## Nb3Ti3C4Si2 (P3m1)
LDA results
remark: doubtful: it includes the strain energy of another functional's geometry
formation enthalpy: -0.79 eV per atom

## Sn2HfBa3O9 (P4/mmm)
r2SCAN results
formation enthalpy: -2.95 eV per atom

## HgAuGe8 (C222)
SevenNet-l3i5 (machine-learned potential) results
formation enthalpy: 0.19 eV per atom

## CdSrF4 (P4/mmm)
PBE results
formation enthalpy: -3.04 eV per atom

## ordered Ge0.75Sn0.25 (C2/m)
PBEsol results
formation enthalpy: 0.07 eV per atom

## HfSi4C3Ge2 (R3m)
r2SCAN results
remark: doubtful: it includes the strain energy of another functional's geometry
formation enthalpy: 0.06 eV per atom

## MoZrN2 (P-6m2)
MACE-MPA-0 (machine-learned potential) results
formation enthalpy: -0.90 eV per atom

## InAlGaN3 (P3m1)
PET-MAD-S 1.6 (machine-learned potential) results
formation enthalpy: -0.44 eV per atom